DFT results

With r2SCAN meta-GGA, we obtain for a Ta(i) center in ordered In0.125Al0.875N [#8] (an ordered alloy) (remark: the spin is unsure; a lower state may be missing; this charge state isn't settled) a local magnetic moment on the Ta atom in charge state +4, within its PAW sphere of 0.59 Bohr magnetons, a local magnetic moment on the Ta atom in charge state +1, within its PAW sphere of 0.83 Bohr magnetons and a local magnetic moment on the Ta atom in charge state 0, within its PAW sphere of 0.46 Bohr magnetons. Calculations on a Ta(i) center in h-BN [#194] with r2SCAN+rVV10 (remark: the spin is unsure; a lower state may be missing) yield a local magnetic moment on the Ta atom in charge state 0, within its PAW sphere of 0.64 Bohr magnetons.